1. Na3ZnMnO5 [P21]: r2SCAN meta-GGA (remark: the magnetic order is undecided) largest atomic magnetic moment 1.47 μB, magnetisation μ0M 0.00 T, energy advantage of parallel spin alignment over the best alternative arrangement 0.0 meV per magnetic atom
2. AuInTe2 [I-42m]: HSE06 hybrid DFT calculated energy gap 1.8 eV
3. alpha-EuB₂O₄: r2SCAN meta-GGA formation energy -2.9 eV/atom
4. AgPb₂BiTe₄ [Cmmm, no. 65]: r2SCAN+rVV10 net spin moment 0.0 Bohr magnetons per atom
5. HeCoF₃ [I4/mcm, no. 140]: r2SCAN+U net spin moment 0.0 Bohr magnetons per atom
6. LiAl(CN2)2 [C2/m]: HSE06 hybrid DFT calculated energy gap 4.7 eV
7. CsLi₂BS₃ [Pnma, no. 62]: r2SCAN meta-GGA calculated energy gap 3.5 eV
8. rock-salt CsF [Fm3̄m, no. 225]: HSE06 hybrid DFT calculated energy gap 7.4 eV; vs observed: band gap = 9.8 eV (rock salt, mostly low-temperature values)
9. NaMn2SbSe [P4mm]: r2SCAN meta-GGA largest altermagnetic band splitting 0.72 eV, mean altermagnetic band splitting 0.262 eV, altermagnetic (AM) stabilisation energy ΔE = min(E_non-AM) − min(EAM) 0.0 meV per magnetic atom
10. Mn₄Fe₆C [Cmmm, no. 65]: r2SCAN meta-GGA largest atomic magnetic moment 3.05 μB, magnetisation μ0M 2.49 T, absolute value of the spin polarization at EF 56 %, energy advantage of parallel spin alignment over the best alternative arrangement 11 meV per magnetic atom
11. Nb₇C₈ [Fm3̄m, no. 225]: r2SCAN meta-GGA mean atomic volume 12 A^3/atom
12. CsAg₂GaF₆ [R3, no. 146]: r2SCAN+rVV10 bulk modulus K 53 GPa
13. K₂Ag₄Cr₃O₁₂ [P1, no. 1]: r2SCAN meta-GGA ρ 4.29 g/cm3, energy relative to competing phases 25 meV atom⁻¹, atomization energy per atom 4.22 eV/atom
14. BaPd₄Se₆ [C2/m, no. 12]: HSE06 hybrid DFT calculated min. direct gap 0.69 eV
15. NaCo₂F₆ [C2, no. 5]: r2SCAN+U ρ 3.81 g/cm3, energy relative to competing phases 16 meV atom⁻¹
16. MgPtSi [Imm2, no. 44]: r2SCAN meta-GGA formation energy -0.7 eV/atom
17. CsAu₅Si₂P₈ [Pm, no. 6]: r2SCAN meta-GGA shear modulus of elasticity 18 GPa, Young's modulus 47 GPa
18. ilmenite-type ZnTiO₃, species: Si, start: crystal: r2SCAN+U (remark: the crystal is unstable) negative of the energy of reaction with solid silicon 2.75 eV per Si atom
19. SrAuSi [P6̄m2, no. 187]: r2SCAN meta-GGA formation energy -0.7 eV/atom
20. Ba₃MnTc₂O₉ [R3̄m, no. 166]: r2SCAN+U largest atomic magnetic moment 2.48 μB, magnetisation μ0M 0.00 T, energy advantage of parallel spin alignment over the best alternative arrangement -369 meV per magnetic atom
21. YZnInTe₃ [Cmcm, no. 63]: r2SCAN+rVV10 calculated energy gap 1.1 eV
22. Ga₂TiI₆ [P2₁/c, no. 14]: r2SCAN+D4 formation energy -0.6 eV/atom
23. Ba₂MnUO₆ [Fm3̄m, no. 225]: HSE06 hybrid DFT Eg (HSE06) 2.31 eV
24. Li₃Y₂AsP₂ [R3̄m, no. 166]: r2SCAN meta-GGA formation energy -1.3 eV/atom
25. MgAl₂Se₄ [R3̄m, no. 166]: HSEsol formation energy -1.1 eV/atom
26. cubic elpasolite Rb₂NaLuF₆: r2SCAN+rVV10 net spin moment 0.0 Bohr magnetons per atom
27. Li7SbS2 [P3m1]: HSE06 hybrid DFT calculated energy gap 1.2 eV
28. LiAlSn₅ [Imm2, no. 44]: r2SCAN meta-GGA net spin moment 0.0 Bohr magnetons per atom
29. TlCuTiF₇ [P2₁, no. 4]: r2SCAN+U calculated energy gap 1.6 eV
30. AsTeS [Pba2]: r2SCAN+D4 formation energy 0.0 eV/atom
31. NbSiSe [P4/nmm]: r2SCAN+rVV10 calculated energy gap 0.0 eV
32. Nb₄MoRu₃ [Im3̄m, no. 229]: DFT (PBE) formation energy -0.2 eV/atom